First-principles data

When Mn on Ga's site next to Zn on Ga's site in wurtzite GaN [P63mc] (charge 0, spin 3/2, about Cs symmetry, nucleus: Ga with 4 N at 1.93 to 2.00 Å, 3.18 Å from the atom with the most spin) is calculated with DD-PBE0 on HSE06 geometries, the ⁶⁹Ga nuclear quadrupole coupling eQV_zz/h is 17.3 MHz and the net unpaired spin inside the atomic Voronoi polyhedron is 0.005 electrons.